{"formula": "Zr5Si2.25Pt0.75", "sg": "P63/mcm", "case": "random alloy", "xc": "DFT (r2SCAN)", "volume per atom [Å3/atom]": 20}